Computed values

- HBr/Si(100) at a coverage of 3.4 HBr per nm² (starting from the clean p(2×2) buckled-dimer surface), recoil ejection of SiBr from the surface, one run with SiBr recoiling as a unit at an initial 19.03 eV along the outward normal, bound to the surface by 3 Si–Si bonds, its Si starting 2.07 Å below the uppermost atom, 1.18 nm² supercell at 0 K: r2SCAN molecular dynamics local moment μ(SiBr) (within atomic spheres, t = 9.03 fs) 0.00 μB, local moment μ(SiBr) (within atomic spheres, t = 18.41 fs) 0.00 μB, local moment μ(SiBr) (within atomic spheres, t = 28.05 fs) 0.00 μB, local moment μ(SiBr) (within atomic spheres, t = 38.02 fs) 0.27 μB, local moment μ(SiBr) (within atomic spheres, t = 50.14 fs) 0.01 μB, local moment μ(SiBr) (within atomic spheres, t = 61 fs) 0.00 μB
- a-In-Ga-O (cation ratio In:Ga = 2:1), O atom (neighbours Ga at 2.00 Å (which has 6 O), In at 2.09 Å (6 O), In at 2.14 Å (6 O), In at 2.24 Å (6 O)), defect-free, melt-quenched sample 3, broadened by 1 eV, energy scale aligned to the experimental peak of ZnO: r2SCAN with half a core hole (remark: not checked against measurements; a learned potential made the glass) absolute height of the 1st of 2 peaks in the oxygen K-edge absorption spectrum 0.92 Mb, O K-edge XAS intensity at the top of peak 2 of 2 (as a cross section) 1.04 Mb
- wurtzite AlN (P63mc), Hf on Al's site, charge 0, spin 1/2, about Cs symmetry, nucleus: Al with 4 N at 1.87 to 1.90 Å, 5.33 Å from the atom with the most spin, mean of 2 alike: PBEsol on HSE06 geometries (remark: the isotropic part lacks core polarization) isotropic ²⁷Al HFCC 30.9 MHz, ²⁷Al anisotropic hyperfine constant b (A∥ = a + 2b) 0.98 MHz
- reaction Ru(chd)(CO)3* → Ru(cyclo[CH2CHCHCHCHCH])(CO)3* + H* on Al/Ru-terminated RuAl(110), chd: 1,3-cyclohexadiene: r2SCAN+rVV10//rev-vdW-DF2 (remark: this method puts whole depositions too far uphill; a ligand is bound by another atom than usual; the slab's lower magnetic state isn't used) reaction energy relative to isolated adsorbed species, without coadsorbate interactions -0.52 eV
- reaction 5 ScCp3(g) + 3 SiCl4(g) + 27/2 H2(g) → Sc5Si3(s) + 15 CpH(g) + 12 HCl(g): CCSD(T) with measured sublimation enthalpies and rev-vdW-DF2's formation energy of the solid reaction enthalpy at 298 K 20.48 eV
- Si₄O₅N₂ with an amorphous structure, reaction Si-O + HBr → Si-Br + H-O of one molecule with one Si-O bond, single site chosen for a low-energy transition state: bond length 1.62 Å, Si under attack with 2 O and 2 N neighbors, departing O with 2 Si neighbors and a bond angle of 132°: PBE0-D3(BJ) on r2SCAN+rVV10 geometries (remark: not checked against measurements; a learned potential made the glass) ΔE(free molecule + empty glass → pre-reaction complex) -0.44 eV
- Mo((CH3)3CN)2(N(CH3)2)2 adsorbed on Si-terminated tetragonal MoSi2(112) precovered with 4.8 CH3 per nm², surface cell area 1.65 nm²: optB88-vdW//rev-vdW-DF2 (remark: a rough estimate, and no saddle; the path's top lies elsewhere) E_pen through the adlayer (relative to the gas phase) 2.71 eV
- gaseous MnCp(C2Me2)(CO), name: (2-butyne)(carbonyl)(cyclopentadienyl)manganese: binary-encounter-Bethe (BEB) theory on Hartree-Fock orbitals with an ωB97M-V threshold (remark: not checked against measurements; a ground state's spin is unsure) Maxwellian electron-impact ionization rate coefficient at T_e = 2 eV 1.4e-15 m³/s, Maxwellian electron-impact ionization rate coefficient at T_e = 3 eV 7.6e-15 m³/s, Maxwellian electron-impact ionization rate coefficient at T_e = 5 eV 3.8e-14 m³/s, Maxwellian electron-impact ionization rate coefficient at T_e = 10 eV 1.8e-13 m³/s
- reaction Rh(MeCp)(chd)* → Rh(cyclo[C(CH2)CHCHCHCH])(chd)* + H* on Rh(111) precovered with 7.6 O per nm², 1.57 nm² cell, chd: 1,3-cyclohexadiene: harmonic transition-state theory on optB88-vdW//rev-vdW-DF2 (remark: the same calculation in rev-vdW-DF2 missed its lab check on clean surfaces' barriers; includes a transfer of charge that depends on the cell, and is probably overstated; the layer has a lower arrangement that the search missed; the barrier may be too high, as the path starts above the reactants' lowest state; the layer rearranges into a higher form than its reference, and a lower one may exist; the search may have missed a lower arrangement of the layer; may be too fast, as any rise to the separated fragments isn't counted) log10 of the forward rate constant in s⁻¹ at 200 °C 1.1, log10 of the forward rate constant in s⁻¹ at 300 °C 3.0, log10 of the forward rate constant in s⁻¹ at 400 °C 4.4
- GaN, As-on-N substitution complexed with a Zn-on-Ga substitution, charge 0, spin 1/2, about Cs symmetry, nucleus: Zn with 3 N at 1.96 Å and 1 As at 2.37 Å, part of the defect, 2.37 Å from the atom with the most spin: HSE (remark: the isotropic part lacks core polarization) a_iso(⁶⁷Zn) -33.7 MHz, axial component (A∥ − A_iso)/2 of the ⁶⁷Zn hyperfine tensor 12.2 MHz
- 4H-CSi, Ga-on-Si substitution complexed with an O-on-C substitution, 4H polytype, charge -1, on the C site with 4 Si at 1.89 Å and the Si site with 4 C at 1.89 to 1.90 Å, atom: C with 3 Si at 1.84 to 1.85 Å and 1 Ga at 1.98 Å, 2.0 Å from the defect: PBEsol ΔSCF on r2SCAN geometries (remark: such values missed their lab check) C 1s binding energy shift with respect to the corresponding site in the pristine bulk -0.83 eV, C 1s core-level binding energy shift relative to the average over C sites in the perfect crystal -0.81 eV
- bare tetragonal SrTiO3(001), SrO-ended, ordered monolayer of the phosphonic acid C10H6F17O3P (R-PO(OH)2 → RPO3H* + H*, R = 1H,1H,2H,2H-perfluorodecyl, H* on a surface anion): r2SCAN+rVV10 on rev-vdW-DF2 geometries (remark: this kind of calculation missed its lab check; at one density or more, protons moved, so the layer isn't quite the equation's product; at one density or more, includes a rearrangement of the surface) molecular areal density of lowest energy per molecule (candidates 1.65, 2.2 and 3.3) 1.65 molecules/nm²
- monoclinic O₂Zr, N-on-O substitution complexed with an Y-on-Zr substitution, charge +1, spin 1/2, on the O site with 3 Zr at a mean 2.09 Å, about C1 symmetry, nucleus: Zr with 6 O at 2.07 to 2.28 Å and 1 N at 2.28 Å, 2.28 Å from the atom with the most spin: DD-PBE0 on HSE06 geometries quadrupolar coupling constant of ⁹¹Zr 29.0 MHz, atomic spin population (Voronoi partitioning) -0.006 electrons
- thermal ALD of NiSi on Ni/Si-terminated NiSi(111) using NiCl₂ and then SiH₃Cl, doses: 10 Pa for 2 s then 100 Pa for 10 s, with 5 s purges: a mean-field microkinetic model on optB88-vdW//rev-vdW-DF2 (worse than guessing on published processes) (remark: this model missed its lab check; growth may be false or begin too cold, as the functionals may put it too far downhill; growth from the precursor alone may be false; some by-products' volatility is assumed; self-limited growth; the amount may depend on the film's assumed reach; the deposit may be partly another silicide or the metal) net areal density of Ni atoms added per cycle at 400 °C 26 atoms/nm², net areal density of Si atoms added per cycle at 400 °C 31 atoms/nm²
- wet-etch step in which aqueous HF₂⁻ breaks the In-N bond of the InN cluster model In(NH₂)₂(NH₃)-NHIn(NH₂)₂(NH₃), 3 extra explicit H2O, [etchant] = 1 M, incoming ligand coordinates to the metal first: ωB97M-V/C-PCM//B3LYP-D4 (remark: this method missed its lab check; includes the metal's uptake of water; the metal may hold too few waters; forms with a further bridge, which can be much lower, were left out) ΔG(separated reactants → reactant complex) at 25 °C -155.1 kJ/mol, activation free energy from the separated reactants to the first transition state (In–F bond formation) at 25 °C -140.5 kJ/mol, ΔG(INT) relative to isolated reactants (bond unbroken, new metal-bound group other than H₂O, T = 25 °C) -161.9 kJ/mol, ΔG_TS2 relative to the free reactants (In-N breaking, T = 25 °C) -113.2 kJ/mol, ΔG of the product complex vs. separated reactants (25 °C) -147.5 kJ/mol
- O diffusion in the Ru bulk: RPBE+D4 (remark: the same calculation in r2SCAN missed its lab check) Q_d, including any defect formation 0.96 eV
- Ta impurity at the Σ7 (321)[1̄11] symmetric tilt grain boundary of face-centered cubic Cu, Γ = 1/0.96 atoms/nm²: r²SCAN (remark: not checked against measurements) segregation energy to the free surface, referenced to a substitutional solute in bulk Cu, without solute migration to another surface site after cleavage (negative favours segregation) 0.34 eV
- amorphous phase of In-Ga-Zn-O with 5:1:6 cation stoichiometry, O atom (bonded to 3 In and 1 Zn; 2.75 Å from the defect) at an O vacancy with one H 2.6 Å away (charge -1; as H on metal; the missing O was bonded to 2 In and 2 Zn; the metals nearest to the vacant site are In at 1.6 Å, In at 1.9 Å, Zn at 2.6 Å, Zn at 2.7 Å and Zn at 2.9 Å): r²SCAN (remark: such values missed their lab check; a learned potential made the glass; it may ionize in a larger cell; metals trap two of the electrons, and in HSE06 such forms are almost never as stable as charge +1) ¹⁷O quadrupolar coupling constant C_Q 1.67 MHz, η_Q 0.77
- amorphous In-Ga-Zn oxide (In:Ga:Zn = 2:1:3), O atom (bonded to 2 In, 1 Ga and 1 Zn; to 2 In, 1 Ga and 2 Zn without the defect; 3.39 Å from the defect) at interstitial H (charge -1; as a hydroxyl; nearest metals Zn at 2.4 Å, Zn at 2.5 Å, Ga at 2.5 Å, In at 2.8 Å and Ga at 3.0 Å): r²SCAN (remark: such values missed their lab check; a learned potential made the glass; metals trap two of the electrons, and in HSE06 such forms are almost never as stable as charge +1; includes a lasting rearrangement of the glass) ¹⁷O quadrupolar coupling constant C_Q -0.62 MHz, η_Q 0.81
- dissociation of adsorbed SiH₂I₂ into SiH₂I* and I* on Si-terminated TiSi₂(111) (C54 structure) bearing 5.9 I atoms per nm², surface cell area 1.36 nm²: harmonic transition-state theory on r2SCAN+rVV10//rev-vdW-DF2 (remark: the same calculation in rev-vdW-DF2 missed its lab check on clean surfaces' barriers; the surface itself rearranges; the layer has a lower arrangement that the search missed) log10 of the reverse rate coefficient in s⁻¹ per surface site at 300 °C, for unit coverages of the reacting species 0.6
- a-In-Ga-O (cation ratio In:Ga = 3:1), O atom (bonded to 4 In at 2.09 to 2.25 Å) (the higher in coupling of 2 such), no defects, quench #8: r2SCAN with semicore states (remark: such values missed their lab check; a learned potential made the glass) ¹⁷O quadrupolar coupling constant C_Q -1.60 MHz
- [Hg(C₅H₇O₂)(H₂O)₃]⁺(aq), roughly seesaw, singlet, ligand bound by 1 C; ligand, in any protonation state: acetylacetonate: ωB97M-V/SMD//B3LYP-D4 with 12 explicit outer waters total IAO charge of the explicit outer hydration shell 0.11 e
- Sb₂Te₃ (R3̄m, no. 166), tetradymite structure, [21̄1̄0] tension, transverse and shear stresses relaxed: r2SCAN+rVV10 (remark: this method missed its lab check; in r2SCAN+rVV10 an instability sets in before the peak) tensile σ_ideal (first true-stress peak) 7.58 GPa, theoretical strength as a fraction of the modulus of elasticity E 0.133
- phosphorus-doped oxide (PSG) with 1 P per 8 Si (Si₃₂P₄O₇₄ cell), reaction P=O + H2 → P(H)-OH of one molecule with one P=O bond, at one 1.45 Å bond picked as typical, with the attacked P bonded to O at 1.45, O at 1.55, O at 1.58 and O at 1.58 Å, and the double bond's O to 1 P, in the product: r2SCAN+rVV10 (remark: the glass is a bond-switching model) attacked-P to double-bond-O distance 1.59 Å, P–H distance (attacked atom to the molecule's attacking atom) 1.42 Å, d(H_attacking–H_transferred) 2.08 Å, length from the double bond's O to the transferred H 0.98 Å
- pristine Cu₂O (111) facet, C atom (bonded to 3 H and C) of intact adsorbed acetic acid, surface coverage 0.81 nm⁻²: r2SCAN ΔSCF on r2SCAN+rVV10 geometries (remark: its lab check passed, but had no case like this; another termination may be more stable; the surface is metastable, as it has a lower form; includes a rearrangement of the slab; less sure, as electrons probably drifted into a level that the hole pulls down) E_B(C 1s) (adsorbate-free surface E_vac = 0, calibrated to one experimental line) 291.14 eV
- V_O + S near the interface of a-HfO₂ on a-InGaZnO₄, 0.8 angstroms inside the InGaZnO₄ (amorphous) from interface 1: TASK (remark: one site in one model; the passivant doesn't stay bonded at the defect; includes a wider rearrangement of the stack; an unsure charge correction; the same calculation in HSE06 missed its lab check) +6/+4 trap level above the valence band edge of amorphous InGaZnO₄ 1.07 eV
- Pca2_1 Hf₀.₅Zr₀.₅O₂ (001) slab in vacuum (6 cation layers), P along c, Hf and Zr in alternate planes, 1×2 periodicity, 2 OH⁻ on the positive polar surface and 2 H⁺ on the negative polar surface, doping 2 In_Hf and 1 V_O per 53 Å², dopant sites in the top cation layer of the negative polar surface: one-shot HSE06 on r2SCAN+rVV10 orbitals and geometries (remark: not checked against measurements; includes a lasting rearrangement of the host; sensitive to the arrangement of H; the k-mesh can miss a band edge) surface ionization energy at the positive end of the polarization 7.37 eV, IP (P⁻ surface) 6.45 eV, E_ea (positively polarised face) 3.21 eV, depth of the conduction band minimum below the vacuum level of the negative polar face 2.29 eV, calculated band gap E_g (counting any surface states) 4.17 eV
- dimerized Ge(100)-(2×1) with one OH at the same end of every dimer in the row and one H at the opposite end, etch step (*Ge)2(*GeH)Ge(OH) + HF(g) + H2O(g) → (*Ge)(*GeH)GeF(OH) + *GeH + H2O(g) (HF breaking the Ge-Ge back bond, with H2O as the proton's relay), at the Ge initially bonded to O at 1.80 Å and to Ge at 2.44, 2.45 and 2.52 Å, breaking its 2.44 Å bond, 1.28 nm² cell: r2SCAN+rVV10 (remark: this method missed its lab check on barriers; a higher saddle may lie on the way) E(TS) − E(adsorbed reactants) 2.08 eV, transition-state energy minus the sum of the isolated reactant energies 0.46 eV, reverse barrier from the adsorbed products 1.20 eV
- amorphous phase of In-Ga-Zn-O with 2:3:1 cation stoichiometry, O atom (bonded to 3 Ga at 1.86 to 1.99 Å), no defects, quench #4: r2SCAN with semicore states (remark: such values missed their lab check; a learned potential made the glass) ¹⁷O quadrupolar coupling constant C_Q 3.79 MHz
- monoclinic HfO₂ (P2₁/c, no. 14), Y-on-Hf substitution complexed with the Cu interstitial, charge -2, atom: O with 1 Cu at 2.00 Å, 2 Hf at 2.07 to 2.12 Å and 1 Y at 2.31 Å, 2.0 Å from the defect: r²SCAN O Bader charge q (ground state) -1.28 e, change in O Bader charge relative to the perfect crystal 0.02 e
- bare Co(0001), reaction WF4* → WF3* + F* (further dissociation; following WF6 → WF5* + F* and then WF5* → WF4* + F*; the grafted W is bonded to five Co of the surface), 0.84 nm² cell: r2SCAN+rVV10 (remark: not checked against measurements; a higher saddle may lie on the way) activation energy E_a 1.55 eV, ΔE‡_rev 0.22 eV
- a-InGaZnO₄ (low density, 5.24 g/cc), O atom (neighbours Ga at 1.80 Å (which has 4 O), Zn at 1.91 Å (2 O), In at 2.12 Å (5 O); 3.22 Å from the defect) at an O vacancy (charge 0; the missing O was bonded to 2 In, 1 Ga and 1 Zn; nearest metals Ga at 1.6 Å, Zn at 1.7 Å, In at 2.5 Å, In at 3.2 Å and Ga at 3.8 Å): r2SCAN with half a core hole (remark: such values missed their lab check; a learned potential made the glass) O K-edge absorption onset shift relative to the same atom without the defect -0.64 eV, E_centroid(with defect) − E_centroid(without defect) for the same atom's O K-edge absorption 0.08 eV